Calculated properties

adsorbate-free In0.5Ga0.5As(110), etch step ClF3(g) → ClF (near the surface, with no covalent bond to it) + F (on 1 As) + F (on 1 In) (ClF3 breaking its Cl-F bond), 1.46 nm² cell / HSE06-D3(BJ)//r²SCAN+rVV10 (remark: not checked against measurements; a lower product lies off this path; the alloy is an ordered stand-in) / ΔE (separated reactants → product) -4.30 eV